First-principles data

Compound	Space group	Method	Result
PdK2F8	C2/m, monoclinic	r2SCAN	V/N 17.6 Å³/atom
Mg3Ca5	I4/mcm, tetragonal	r2SCAN	energy width ΔE of the hyperbolic window 0.00 eV; average interband ε₂ between 800 and 2500 nm 25